DFT-LDA predicts that CuNaO (I4/mmm) (+1% biaxial strain in the (001) plane) has a directional harmonic mean hole mass ⟨1/m_h*⟩⁻¹ of 3.194 m_e, an energy difference ΔE with respect to the unstrained lattice of 1.362 meV/atom and a mean in-plane normal stress in the tension-positive convention of 1.494 GPa.

r2SCAN meta-GGA predicts that BiLiI4 (Imma) (+1% biaxial strain in the (001) plane) has a directional harmonic mean hole mass ⟨1/m_h*⟩⁻¹ of 0.819 m_e, an energy difference ΔE with respect to the unstrained lattice of 0.410 meV/atom and a mean in-plane normal stress in the tension-positive convention of 0.185 GPa.

DFT-LDA gives NiCsI3 (P6_3/mmc) a directional harmonic mean hole mass ⟨1/m_h*⟩⁻¹ of 2.982 m_e and a largest atomic spin magnetic moment of 1.180 μ_B.

TASK predicts that In2Ga2AlN5 (C2221) (+0.5% uniaxial strain along [010]) has a directional harmonic mean hole mass ⟨1/m_h*⟩⁻¹ of 0.402 m_e.

mBJ predicts that SnZrCa2O6 (I4/m) (remark: doubtful) has a directional harmonic mean hole mass ⟨1/m_h*⟩⁻¹ of 1.803 m_e.

DFT (PBE) predicts that ordered Ba0.875Ca0.125ZrO3 (Pm-3m) (remark: doubtful) has a directional harmonic mean hole mass ⟨1/m_h*⟩⁻¹ of 1.246 m_e.

TPSS predicts that ordered Ba0.5Sr0.5ZrO3 (P4/mmm) (remark: doubtful) has a directional harmonic mean hole mass ⟨1/m_h*⟩⁻¹ of 1.247 m_e.

r2SCAN meta-GGA predicts that SnLiKN2 (P-4m2) (+1% biaxial strain in the (100) plane) has a directional harmonic mean hole mass ⟨1/m_h*⟩⁻¹ of 1.772 m_e, an energy difference ΔE with respect to the unstrained lattice of 1.034 meV/atom and a mean in-plane normal stress in the tension-positive convention of 1.242 GPa.

DFT (PBEsol) gives Li2TaNbO6 (R3) (-1.5% biaxial strain in the (0001) plane) (remark: doubtful) a directional harmonic mean hole mass ⟨1/m_h*⟩⁻¹ of 1.737 m_e.

DFT (PBE) gives LaNbO4 (I41/a) (+1% biaxial strain in the (001) plane) (remark: doubtful) a directional harmonic mean hole mass ⟨1/m_h*⟩⁻¹ of 2.371 m_e.

DFT-LDA predicts that ordered Mg0.25Cd0.25Zn0.5O (P1) has a directional harmonic mean hole mass ⟨1/m_h*⟩⁻¹ of 0.538 m_e and an energy relative to the ordered Amm2 structure of -4.448 meV/atom.

DFT (PBEsol) predicts that Ga3Al4P2As5 (Cm) (-3% biaxial strain in the (010) plane) has a directional harmonic mean hole mass ⟨1/m_h*⟩⁻¹ of 0.233 m_e, an energy difference ΔE with respect to the unstrained lattice of 20.18 meV/atom and a mean in-plane normal stress in the tension-positive convention of -4.892 GPa.

DFT (PBEsol) gives CaCu2O4 (I41/a) (-4.5% biaxial strain in the (001) plane, other dimensions held) (remark: doubtful) a directional harmonic mean hole mass ⟨1/m_h*⟩⁻¹ of 3.249 m_e.

r2SCAN meta-GGA predicts that Se2SiO6 (P2_1/c) has a directional harmonic mean hole mass ⟨1/m_h*⟩⁻¹ of 2.551 m_e.

DFT-LDA predicts that ordered ZnS0.25Se0.25Te0.5 (P3m1) has a directional harmonic mean hole mass ⟨1/m_h*⟩⁻¹ of 0.231 m_e.

DFT (PBEsol) gives ordered CaTi0.5Zr0.5O3 (P4/mmm) (at 2 GPa) (remark: doubtful) a directional harmonic mean hole mass ⟨1/m_h*⟩⁻¹ of 1.271 m_e.